Computed values

DFT-r2SCAN run on lammerite (Cu3(AsO4)2) (space group P21/c), (100) surface, ending in Cu over half a plane of O and O, from the bulk band edges finished: CBM depth below vacuum = 5.2 eV
DFT-r2SCAN run on AgBiW2O8 (space group I-4), (112) surface, ending in O over O, from the bulk band edges finished: CBM depth below vacuum = 4.2 eV
DFT-r2SCAN run on (11-1)-oriented ordered Hf0.5Zr0.5O2 surface (space group P2_1/c, no. 14), O-terminated, with HfZrO2 beneath, from the bulk band edges finished: CBM depth below vacuum = 3.4 eV
r2SCAN+U run on (11-20)-oriented Ga2NiO6Sn surface (space group R3, no. 146), O-terminated, with O, O and NiGa2Sn beneath, from the bulk band edges finished: CBM depth below vacuum = 5.2 eV
DFT-HSE06 run on (001)-oriented ordered Mg0.5Cd0.5GeP2 surface (space group I-4, no. 82), terminated by a half-occupied layer of P, with MgGe beneath, from the bulk band edges finished: CBM depth below vacuum = 3.7 eV
DFT-HSE06 run on (11-20)-oriented C2PdRb2 surface (space group P-3m1, no. 164), C2PdRb2-terminated, with C2PdRb2 beneath, from the bulk band edges finished: CBM depth below vacuum = 1.0 eV
DFT-HSE06 run on (100)-oriented BeCdTe2 surface (space group Pmc2_1, no. 26), BeTe-terminated, with CdTe beneath, from the bulk band edges finished: CBM depth below vacuum = 3.2 eV
DFT-HSE06 run on (001)-oriented Ba2MnO6Ta surface (space group I4/mmm, no. 139), MnTaO4-terminated, with O beneath, from the bulk band edges finished: CBM depth below vacuum = 3.8 eV
DFT-HSE06 run on (10-11)-oriented MoO12Sc6 surface (space group R-3, no. 148), terminated by 2 O, with Sc beneath, from the bulk band edges finished: CBM depth below vacuum = 4.1 eV
r2SCAN+rVV10 run on (210)-oriented ordered In0.25Al0.75Sb surface (space group P-43m, no. 215), Sb-terminated, with InAl beneath, from the bulk band edges finished: CBM depth below vacuum = 3.4 eV
DFT-r2SCAN run on (110)-oriented Gd3O24Y13 surface (space group C2, no. 5), O-terminated, with GdO beneath, from the bulk band edges finished: CBM depth below vacuum = 0.7 eV
DFT-HSE06 run on (0001)-oriented O6Rh2Sr surface (space group P-31m, no. 162), terminated by a half-occupied layer of Sr, with 3 O beneath, from the bulk band edges finished: CBM depth below vacuum = 3.2 eV